TiMnFePt in Pmmm, +1.2% strain applied along the [001] axis
functional: CHGNet 0.3.0 (machine-learned potential)
strain-induced change in total energy: 0.652 meV/atom
uniaxial stress (tension positive): 1.209 GPa

AuOF in C2/m
functional: BEEF-vdW
remark: doubtful: it includes the strain energy of another functional's geometry
formation enthalpy: -0.27 eV per atom